[RPBE-D3//r2SCAN+rVV10] CH₄ adsorbed on Si(110)-(1×1)-H with monolayer H termination of the top Si atoms, adsorbed without dissociation, 0.80/nm² (remark: not checked against measurements): adsorption energy, negative when adsorption is favourable = -0.11 eV